Calculated properties

We ran PBE0-D3(BJ) on r²SCAN+rVV10 geometries on the reaction Si-O + HBr → Si-Br + H-O of one molecule with one Si-O bond in vitreous La2Si2O7 (at one 1.66 Å bond picked as typical, with the attacked Si bonded to 4 O, and the leaving O to 2 Si at an angle of 118° to the bond) (remark: a learned potential made the glass; the highest of 3 saddles; a higher saddle may lie on the way) and found that its calculated zone-centre energy gap of the cell at the reaction's saddle point is 6.72 eV.
When the reaction Ta-N + HCl → Ta-Cl + H-N of one molecule with one Ta-N bond in vitreous Ta3N5 (at one 1.92 Å bond picked for a low transition state, with the attacked Ta bonded to 5 N, and the leaving N to 3 Ta at angles of 104° and 141° to the bond) is calculated with PBE0-D3(BJ) on r²SCAN+rVV10 geometries (remark: a learned potential made the glass; the molecule falls apart with no barrier; the attacked bond doesn't fully break), the calculated Γ-point band gap of the product supercell is 3.03 eV.
We ran PBE0-D3(BJ) on r²SCAN+rVV10 geometries on the reaction Si-C + H2 → Si-H + H-C of one molecule with one Si-C bond in amorphous SiCN:H dielectric whose H atomic fraction is 21% (represented by Si46N32C26H28) (at one 2.09 Å bond picked for a low transition state, with the attacked Si bonded to 2 N and 2 C, and the leaving C to 1 H and 3 Si at angles of 101°, 111° and 129° to the bond) (remark: the glass is a bond-switching model; this glass's gap and easiest reactions may be those of defects) and found that its calculated band gap Eg at Γ of the pristine host (no molecule present) is 3.19 eV, its calculated Γ-point electronic gap of the cell in the initial state (molecule in place, not yet reacted) is 3.11 eV, its calculated zone-centre energy gap of the cell at the reaction's saddle point is 3.09 eV and its calculated Γ-point band gap of the product supercell is 2.79 eV.
We ran PBE0-D3(BJ) on r²SCAN+rVV10 geometries on the reaction In-O + HBr → In-Br + H-O of one molecule with one In-O bond in amorphous In2O3 (at one 2.06 Å bond picked for a low transition state, with the attacked In bonded to 5 O, and the leaving O to 3 In at angles of 119° and 122° to the bond) (remark: a learned potential made the glass; the molecule falls apart with no barrier; the attacked bond doesn't fully break) and found that its calculated Γ-point band gap of the product supercell is 2.48 eV.